Calculated properties

purple plague (AuAl₂) (space group No. 225), (111) surface by DFT (r2SCAN) -> electron work function 4.5 eV
Cu₅Mo₄O₁₂ (space group No. 12), (010) surface by DFT (r2SCAN) -> electron work function 5.5 eV
WNiB (space group No. 12), (111) surface, no spin by DFT (r2SCAN) -> electron work function 4.7 eV
V₅B₆ (space group No. 65), (131) surface by DFT (r2SCAN) -> electron work function 4.7 eV
Pt₂Cu (space group No. 164), (0001) surface by DFT (r2SCAN) -> electron work function 5.7 eV
Y2Cu8InSn (space group P-4m2), (110) surface by DFT (r2SCAN) -> electron work function 3.2 eV
BaLa27As26 (space group Pm-3m), (110) surface by r²SCAN+rVV10 -> electron work function 3.0 eV
HfZr₂C₂ (space group No. 15), (101̄) surface by DFT (r2SCAN) -> electron work function 3.2 eV
Ba₃NTe (space group No. 63), (100) surface by DFT (PBEsol) -> electron work function 2.1 eV
L12 HoGa₃, (221) surface by DFT (r2SCAN) -> electron work function 3.8 eV
Y₂RuIr (space group No. 123), (212) surface by DFT (r2SCAN) -> electron work function 3.3 eV
FeCoSi₂ (space group No. 4), (201) surface by DFT (r2SCAN) -> electron work function 4.9 eV